Calculated properties

An N atom (bonded to 2 C and Hf, and to Si of the surface; one of 2 alike) of intact adsorbed HfCp(NMe2)3 on dried non-crystalline SiO2 with strained, surface-exposed Si and free OH at an areal density of 1.4 nm⁻² (coverage 0.69 per nm²) was studied in r²SCAN+rVV10 (remark: one small patch, and a learned potential made the glass; the surface is metastable, as it has a lower form; partly dissociated, with a bond stretched by over 18%), where its N–C bond length equals 1.48 Å, its N–Hf bond length equals 2.49 Å, its d(N–Si_surf) equals 1.84 Å and its vertical offset Δz from the highest non-H atom of the pre-adsorption surface equals 0.6 Å.